Calculated properties

At the PBEsol with the coupling to phonons level, trigonal HfTiMo intermetallic [No. 156] shows an electronic heat capacity coefficient γel of 10.53 mJ/(mol K²).